{"compound": "CdAlSbTe", "space_group": "R3m, rhombohedral", "method": "DD-r2SCANH with spin-orbit coupling", "DD-r2SCANH minimum direct gap minus fundamental gap [eV]": 0.00}
{"compound": "rocksalt BaO", "space_group": "Fm-3m, cubic", "system": "no spin", "measured": "BaO (cubic, Fm-3m): formation enthalpy -548.1 kJ/mol (298 K)", "method": "r2SCAN", "E_form [eV/atom]": -2.76}
{"compound": "LaZn2PN4", "space_group": "I-42m", "system": "start: r²SCAN", "method": "GW (G0W0@r2SCAN)", "theoretical energy band gap [eV]": 3.51}
{"compound": "Li5YS4", "space_group": "P2/m", "method": "r2SCANh", "theoretical energy band gap [eV]": 3.52}
{"compound": "Nb2WMo2", "space_group": "Cmcm, orthorhombic", "method": "r2SCAN", "E_form [eV/atom]": -0.10}
{"compound": "Li2PbGeS4", "space_group": "I-42m", "measured": "band gap 2.41 eV (tetragonal)", "method": "HSE06+D3", "theoretical energy band gap [eV]": 3.08}
{"compound": "NaSnN", "space_group": "P6_3mc, hexagonal", "method": "r2SCAN+rVV10", "density ρ [g/cm^3]": 5.01, "ΔE vs. competing phases [meV/atom]": -18, "cohesive energy of the solid [eV/atom]": 3.36}
{"compound": "GdNi3AlB(0001) slab", "space_group": "P6/mmm, hexagonal", "method": "r2SCAN", "E_surf [J m⁻²]": 1.83}
{"compound": "Ga32O47Te", "space_group": "C2", "method": "B3LYP", "theoretical energy band gap [eV]": 2.75}
{"compound": "Cu2MgSnTe4", "space_group": "I-4, tetragonal", "method": "r2SCAN", "bulk modulus K [GPa]": 47}
{"compound": "Hg15Cd16RhO16Se16", "space_group": "P1, triclinic", "method": "r2SCAN", "volume per atom [Å³ per atom]": 21.4}
{"compound": "Sr12Al14O33", "space_group": "P1, triclinic", "method": "HSE06", "theoretical minimum direct band gap [eV]": 4.03, "theoretical band gap with SOC [eV]": 4.03}